Computed values

YPd2Be2 (space group I4/mmm) by r²SCAN → volume 15.1 Å³/atom
Ti9Rh7 (space group Cm) by r²SCAN → volume 15.3 Å³/atom
ZrBeSiAs (space group P4/nmm) by r²SCAN → volume 15.7 Å³/atom
Tl2PtBr4 (space group I4/m) by rev-vdW-DF2 → volume 35.2 Å³/atom